DFT results

compound  case  functional  remark  result
amorphous indium gallium oxide with an atomic In:Ga ratio of 1:1  O atom (bonded to 3 In and 1 Ga; 2.71 Å from the defect) at interstitial H (charge +1; as a hydroxyl; nearest metals Ga at 2.3 Å, Ga at 2.5 Å, In at 2.7 Å, In at 2.8 Å and Ga at 3.3 Å)  r²SCAN  such values missed their lab check; a learned potential made the glass; includes a lasting rearrangement of the glass  quadrupole coupling C_Q of ¹⁷O 1.79 MHz; field-gradient asymmetry η 0.66
amorphous indium gallium oxide with an atomic In:Ga ratio of 3:1  O atom (bonded to 3 In and 1 Ga; 3.81 Å from the defect) at interstitial H (charge -1; as H on metal; nearest metals In at 1.9 Å, In at 1.9 Å, In at 2.4 Å, In at 3.1 Å and In at 3.2 Å)  HSE06 on r2SCAN geometries  such values missed their lab check; a learned potential made the glass; usually not the lowest form at this charge  quadrupole coupling C_Q of ¹⁷O -1.73 MHz
amorphous gallium zinc oxide with an atomic Ga:Zn ratio of 5:1  O atom (bonded to 2 Ga and 2 Zn; 2.44 Å from the defect) at an O vacancy holding two H (charge 0; as two H on metals; the missing O was bonded to 3 Ga; nearest metals Ga at 1.8 Å, Ga at 2.1 Å, Ga at 2.2 Å, Ga at 3.1 Å and Zn at 3.4 Å)  r²SCAN  such values missed their lab check; a learned potential made the glass  quadrupole coupling C_Q of ¹⁷O 4.20 MHz; field-gradient asymmetry η 0.29
amorphous indium gallium oxide with an atomic In:Ga ratio of 2:1  O atom (bonded to 3 In and 1 Ga; 3.35 Å from the defect) at an O vacancy (charge +2; the missing O was bonded to 4 In; nearest metals In at 2.1 Å, In at 2.2 Å, In at 2.4 Å, In at 2.7 Å and In at 3.2 Å)  HSE06 on r2SCAN geometries  such values missed their lab check; a learned potential made the glass  quadrupole coupling C_Q of ¹⁷O 1.89 MHz
amorphous multicomponent oxide with In, Ga and Zn cations in a mole ratio of 1:1:4  O atom (bonded to 2 In and 2 Zn; 3.01 Å from the defect) at an O vacancy (charge 0; the missing O was bonded to 1 In, 1 Ga and 2 Zn; nearest metals Ga at 1.6 Å, Zn at 1.7 Å, In at 2.1 Å, Zn at 2.6 Å and Ga at 3.3 Å)  HSE06 on r2SCAN geometries  such values missed their lab check; a learned potential made the glass  quadrupole coupling C_Q of ¹⁷O -2.50 MHz
amorphous multicomponent oxide with In, Ga and Zn cations in a mole ratio of 4:1:1  O atom (bonded to 3 In; 3.77 Å from the defect) at an O vacancy holding one H (charge -1; as H on metal; the missing O was bonded to 3 In; nearest metals In at 1.4 Å, In at 2.2 Å, In at 2.6 Å, In at 3.6 Å and Ga at 3.8 Å)  LAK on r2SCAN geometries  such values missed their lab check; a learned potential made the glass; metals trap two of the electrons, and in HSE06 such forms are almost never as stable as charge +1; includes a lasting rearrangement of the glass  quadrupole coupling C_Q of ¹⁷O 5.01 MHz
amorphous multicomponent oxide with In, Ga and Zn cations in a mole ratio of 2:1:3  O atom (bonded to 2 In and 2 Zn; 3.69 Å from the defect) at interstitial H (charge +1; as a hydroxyl; nearest metals Zn at 2.4 Å, Ga at 2.4 Å, In at 2.4 Å, Zn at 2.6 Å and In at 2.7 Å)  LAK on r2SCAN geometries  such values missed their lab check; a learned potential made the glass; includes a lasting rearrangement of the glass  quadrupole coupling C_Q of ¹⁷O -2.47 MHz
amorphous indium zinc oxide with an atomic In:Zn ratio of 1:3  O atom (bonded to 4 Zn; 3.06 Å from the defect) at interstitial H (charge -1; as H on metal; nearest metals Zn at 1.6 Å, In at 1.9 Å, Zn at 2.4 Å, Zn at 3.1 Å and Zn at 3.4 Å)  LAK on r2SCAN geometries  such values missed their lab check; a learned potential made the glass; usually not the lowest form at this charge  quadrupole coupling C_Q of ¹⁷O 1.30 MHz
amorphous gallium zinc oxide with an atomic Ga:Zn ratio of 1:2  O atom (bonded to 1 Ga and 2 Zn; 3.93 Å from the defect) at interstitial H (charge +1; as a hydroxyl; nearest metals Ga at 2.4 Å, Zn at 2.5 Å, Zn at 2.5 Å, Zn at 2.7 Å and Zn at 2.7 Å)  HSE06 on r2SCAN geometries  such values missed their lab check; a learned potential made the glass; includes a lasting rearrangement of the glass  quadrupole coupling C_Q of ¹⁷O 5.48 MHz
amorphous In-Ga-Zn oxide (In:Ga:Zn = 1:4:1)  O atom (bonded to 1 In, 1 Ga and 2 Zn; to 1 In, 1 Ga and 1 Zn without the defect; 2.27 Å from the defect) at interstitial H (charge -1; as H on metal; nearest metals Ga at 1.7 Å, Ga at 1.8 Å, Ga at 2.6 Å, Zn at 2.7 Å and In at 3.1 Å)  LAK on r2SCAN geometries  such values missed their lab check; a learned potential made the glass; usually not the lowest form at this charge  quadrupole coupling C_Q of ¹⁷O 3.42 MHz
amorphous In-Ga-Zn oxide (In:Ga:Zn = 3:2:1)  O atom (bonded to 2 In, 1 Ga and 1 Zn at 1.86 to 2.27 Å), defect-free, quenched sample 8  r²SCAN  such values missed their lab check; a learned potential made the glass; the sign means little, as η is near 1  quadrupole coupling C_Q of ¹⁷O 2.11 MHz; field-gradient asymmetry η 0.92
amorphous multicomponent oxide with In, Ga and Zn cations in a mole ratio of 2:3:1  O atom (bonded to 2 Ga and 2 Zn at 1.90 to 2.18 Å), pristine structure from quench run 4  HSE06 on r2SCAN geometries  such values missed their lab check; a learned potential made the glass  quadrupole coupling C_Q of ¹⁷O 3.53 MHz